Calculated properties

mBEEF predicts that PtPdGe2 [Pmn21, no. 31] (remark: doubtful: it includes the strain energy of another functional's geometry) has a formation energy of -0.6 eV/atom.
DFT-HSE06 gives the (010) Pd4Cu3In2 surface [C2/m, no. 12] (8.1 Å thick film) a work function of 4.4 eV.
DFT-r2SCAN gives Ru-site Co in MnRuNiAl [F-43m, no. 216] (sublattice concentration 1/8) a substitution energy of -0.1 eV.
DFT-r2SCAN gives a neutral Cs vacancy in Cs2SrMnBr6 [P-3m1] (30-atom cell) a net spin moment of the cell of 14 μB and a largest spin moment on one atom of 4.420 μB.
PET-OMat-S (machine-learned potential) predicts that Pt-site Pd in L12 MnPt3 (sublattice concentration 1/24) has a substitution energy of 0.1 eV.
BEEF-vdW predicts that Pd-site Au (site 3 of 3) in Sr2Pd4Sn3As [P-4m2, no. 115] (sublattice concentration 1/16) (remark: doubtful: it includes the strain energy of another functional's geometry) has a substitution energy of 0.4 eV.
TM gives CoSeS [P3m1, no. 156] a density of states within about 0.2 eV of the Fermi level of 0.606 states/eV per atom and a mean Fermi velocity of 4.039 10⁵ m/s.
mBEEF predicts that the (10-11) Pt2NiSi4 surface [R-3m, no. 166] (9.7 Å thick film) has a work function of 5.1 eV.
vdW-DF-C09 gives the (001) Pt2Ni surface [I41/amd, no. 141] (11.4 Å thick film) a magnetic moment of 0.5 μB/atom.
DFT-PBEsol gives the (010) Ta5Sn surface [Cmmm, no. 65] (6.8 Å thick film) a density of states within about 0.2 eV of the Fermi level of 1.518 states/eV per atom.
DFT-HSE06 predicts that a neutral missing As atom in ScAsSe [I4/mmm, no. 139] (30-atom supercell, referenced to the pure elements) (remark: doubtful: it includes the strain energy of another functional's geometry) has a formation energy of 0.3 eV.
DFT-r2SCAN gives a (100)-oriented film of BaPd2Sb2 (thickness t ≈ 7 Å) a work function of 3.8 eV.
DFT (LDA) gives the (110) surface of WRh8 [I4/mmm] (11.4 Å film) (remark: doubtful: it includes the strain energy of another functional's geometry) a surface energy of 2.8 J/m2.
DFT-r2SCAN predicts that a neutral missing Sb atom (site 1 of 2) in In2PSb [P-3m1, no. 164] (36 atoms per supercell) has a density of states within about 0.4 eV of the Fermi level of 0.362 states/eV per atom.
DFT (LDA) gives the (001) SrMgAu surface [Pnma, no. 62] (4.5 Å thick film) (remark: doubtful: it includes the strain energy of another functional's geometry) a surface energy of 0.9 J/m2.
DFT-HSE06 predicts that Pd-site Rh (4-fold site) in Pd2Si [P31m, no. 157] (sublattice concentration 1/18) (remark: doubtful: it includes the strain energy of another functional's geometry) has a substitution energy of -0.2 eV.